Within r2SCAN+rVV10, the gallium telluride Ga3Te2 (#166) is found to have a net magnetic moment μ of 0.00 Bohr magnetons per atom.
Within r2SCAN+rVV10, NiSe5Te (#1) is found to have a net magnetic moment μ of 0.00 Bohr magnetons per atom.
Within DFT-r2SCAN, the tin germanide Sn2Ge (#147) is found to have a net magnetic moment μ of 0.00 Bohr magnetons per atom.
Within r2SCAN+rVV10, the palladium hafnium oxide PdHf2O6 (#29) is found to have a net magnetic moment μ of 0.00 Bohr magnetons per atom.
Within DFT-r2SCAN, the scandium zirconium nitride Sc4ZrN2 (#194) is found to have a net magnetic moment μ of 0.00 Bohr magnetons per atom.
Ag2GaO(BO3) (P-3) was studied in DFT-r2SCAN, where its net magnetic moment μ equals 0.00 Bohr magnetons per atom.
Within DFT-r2SCAN, ZnW2O5 (Pbca) is found to have a net magnetic moment μ of 0.00 Bohr magnetons per atom.
NbTeF2 (R-3) was studied in r2SCAN+rVV10 (remark: the magnetic order is undecided), where its net magnetic moment μ equals 0.04 Bohr magnetons per atom.
manganese mononitride (MnN) (#216) was studied in DFT-r2SCAN, where its net magnetic moment μ equals 0.00 Bohr magnetons per atom.
Within DFT-r2SCAN, the cobalt palladium germanide Co2Pd3Ge3 (#193) is found to have a net magnetic moment μ of 0.18 Bohr magnetons per atom.
the lutetium titanium oxide LuTiO3 (#9) was studied in r2SCAN+U, where its net magnetic moment μ equals 0.00 Bohr magnetons per atom.
the hafnium titanium oxide Hf2TiO5 (#29) was studied in r2SCAN+U, where its net magnetic moment μ equals 0.00 Bohr magnetons per atom.
Within DFT-r2SCAN, the gold scandium ruthenium oxide Au2ScRuO6 (#1) is found to have a net magnetic moment μ of 0.00 Bohr magnetons per atom.
the nickel gold hydride Ni3AuH (#221) was studied in DFT-r2SCAN (remark: the magnetic order is undecided), where its net magnetic moment μ equals 0.00 Bohr magnetons per atom.
Within r2SCAN+rVV10, the bismuth gallium selenide Bi3GaSe6 (#156) is found to have a net magnetic moment μ of 0.00 Bohr magnetons per atom.
ClRe3Se4 (#2) was studied in r2SCAN+rVV10, where its net magnetic moment μ equals 0.00 Bohr magnetons per atom.
the tantalum cobalt boride TaCo3B2 (#194) was studied in DFT-r2SCAN (remark: the magnetic order is undecided), where its net magnetic moment μ equals 0.10 Bohr magnetons per atom.
Within r2SCAN+rVV10, Mn5AgAs2 (I4/mcm) is found to have a net magnetic moment μ of 0.00 Bohr magnetons per atom.
Within DFT-r2SCAN, the hafnium iron silicide HfFe4Si2 (#58) (remark: the magnetic order is undecided) is found to have a net magnetic moment μ of 0.00 Bohr magnetons per atom.
epsilon1-tricopper germanide was studied in DFT-r2SCAN, where its net magnetic moment μ equals 0.00 Bohr magnetons per atom.
Within DFT-r2SCAN, CuFeMnRuTi2 (#129) (remark: the magnetic order is undecided) is found to have a net magnetic moment μ of 0.31 Bohr magnetons per atom.
the indium boride In2B (#14) was studied in DFT-r2SCAN, where its net magnetic moment μ equals 0.00 Bohr magnetons per atom.
the copper indium phosphide Cu6InP3 (#123) was studied in r2SCAN+rVV10, where its net magnetic moment μ equals 0.00 Bohr magnetons per atom.
B6N4O3 (#43) was studied in DFT-r2SCAN, where its net magnetic moment μ equals 0.00 Bohr magnetons per atom.